Q: What does HSE06 give for InRbP(010) surface in C2/m (film 4.2 angstroms in thickness)?
A: The ionization potential is 2.22 eV.